{"formula": "K6MnSe4", "sg": "P6_3mc", "xc": "r²SCAN+rVV10", "hole eff. mass (ab plane) [m_e]": 44, "hole effective mass along the c axis [m_e]": 1.9}
{"formula": "Y(CO3)F", "sg": "P-62m", "xc": "HSE06", "calculated electronic band gap [eV]": 6.62}
{"formula": "Cs2VTeSe2", "sg": "C2/m", "xc": "r²SCAN+rVV10", "average electron effective mass [m_e]": 3.70}
{"formula": "Li4CuZnGa2", "sg": "P-4m2", "xc": "r²SCAN", "Cu-3d N(EF) per eV per Cu atom": 0.11, "Zn-3d N(EF) per eV per Zn atom": 0.012, "Ga-4s N(EF) per eV per Ga atom": 0.042, "Ga-4p N(EF) per eV per Ga atom": 0.71}
{"formula": "Co2Ir6Ga", "sg": "P42/mnm", "xc": "r²SCAN", "formation energy per atom [eV/atom]": -0.03}
{"formula": "Ca2NiP", "sg": "Amm2", "xc": "r²SCAN", "mean atomic volume [Å³ per atom]": 21.7}
{"formula": "Sc2MgAl", "sg": "Fm-3m", "xc": "r²SCAN", "optical dielectric constant (real part, 633 nm)": -2.6, "imaginary permittivity ε″ at 633 nm": 21}
{"formula": "BaCu2P4", "sg": "Fddd", "xc": "r²SCAN", "reflectivity (450 nm) [%]": 42, "reflectivity (550 nm) [%]": 43, "reflectivity (633 nm) [%]": 40, "reflectivity (650 nm) [%]": 40}
{"formula": "ScIrGe", "sg": "Pnma", "xc": "r²SCAN", "unscreened intraband plasma energy [eV]": 1.81, "lowest bare plasma energy over all polarisations [eV]": 1.45, "lowest plasmon energy [eV]": 19.67, "fraction of incident sunlight absorbed by an opaque specimen [%]": 52, "luminous transmittance of a 10 nm thick film [%]": 25, "width of the hyperbolic frequency range [eV]": 0.00}
{"formula": "MgPd3Au3", "sg": "P6_3/m", "xc": "r²SCAN", "imaginary part of the interband dielectric function at 3 eV": 9.1, "imaginary part of the interband dielectric function at 5 eV": 5.1}
{"formula": "TaSb3S8", "sg": "R-3m", "xc": "r²SCAN+rVV10", "Bader partial charge averaged over Ta sites [e]": 2.11, "Bader partial charge averaged over Sb sites [e]": 1.45, "Bader partial charge averaged over S sites [e]": -0.81}
{"formula": "Ti4VSi3", "sg": "I4/mcm", "xc": "r²SCAN", "elastic constant C11 [GPa]": 322, "elastic constant C12 [GPa]": 104, "elastic constant C13 [GPa]": 79.8, "elastic constant C33 [GPa]": 293, "elastic constant C44 [GPa]": 66.0, "elastic constant C66 [GPa]": 135}
{"formula": "TiVMnN", "sg": "I4mm", "xc": "r²SCAN", "Ti-3d N(EF) per eV per Ti atom": 0.74, "V-3d N(EF) per eV per V atom": 0.43, "Mn-3d N(EF) per eV per Mn atom": 0.41, "N-2p N(EF) per eV per N atom": 0.10}
{"formula": "CrSbSe2", "sg": "R-3m", "xc": "r²SCAN", "calculated electronic band gap [eV]": 0.00}
{"formula": "Sr3Ir2Ge4", "sg": "C2/m", "xc": "r²SCAN", "optical dielectric constant (real part, 633 nm)": 3.2, "imaginary permittivity ε″ at 633 nm": 10}
{"formula": "K3NaPt2O6", "sg": "C2/m", "xc": "r²SCAN", "formation energy per atom [eV/atom]": -1.24}
{"formula": "Ca2TiVO6", "sg": "C2/m", "xc": "HSE06", "largest magnitude of the magnetisation integrated over one V-centred atomic sphere [Bohr magnetons]": 0.76}
{"formula": "ScMg2ZrCu2Au2", "sg": "P-4m2", "xc": "r²SCAN", "density of electronic states at εF [per eV per atom]": 0.59}
{"formula": "C8H18Cl3O5Pr", "sg": "P-1", "xc": "HSE06", "remark": "4f levels left out", "calculated minimum direct band gap [eV]": 6.57}
{"formula": "GaC3NH12", "sg": "R3m", "xc": "r²SCAN+rVV10 shifted to the HSE06 gap", "index of refraction at 589 nm for light polarized perpendicular to the c-axis": 1.60, "refractive index along the c axis at 589 nm": 1.59}
{"formula": "Pd5HgP", "sg": "P4/mmm", "xc": "r²SCAN", "L*": 81, "a*": -1, "CIELAB b* (+ yellow, − blue)": 3, "colour coordinate C* (CIELAB)": 3}
{"formula": "CuAu4Al2", "sg": "R-3m", "xc": "r²SCAN", "plasma frequency ωp [eV]": 6.89, "root-mean-square Fermi velocity [×10⁵ m/s]": 11.4, "ρ0λ product [×10⁻¹⁶ Ω m²]": 12.4, "min. plasma freq. [eV]": 5.07, "maximum plasma frequency [eV]": 7.63, "product of resistivity and electron mean free path along the most favourable axis [×10⁻¹⁶ Ω m²]": 10.4}
{"formula": "C10H13ClN3O3P", "sg": "P-1", "xc": "r²SCAN+rVV10", "average Bader volume of C [Å^3]": 9.2, "average Bader volume of H [Å^3]": 6.4, "average Bader volume of P [Å^3]": 3.4, "average Bader volume of O [Å^3]": 16.4, "average Bader volume of N [Å^3]": 15.8, "average Bader volume of Cl [Å^3]": 29.8}
{"formula": "LaMnNiSi2", "sg": "I-4m2", "xc": "r²SCAN", "electric field gradient Vzz at Si [×10²¹ V/m²]": 3.07, "η of the EFG at Si": 0.85}